Simulation summary

| Crystal | Space group | Functional | ΔEf [eV atom⁻¹] |
|---|---|---|---|
| RbAuF2 | R-3m | DFT-r2SCAN | -1.83 |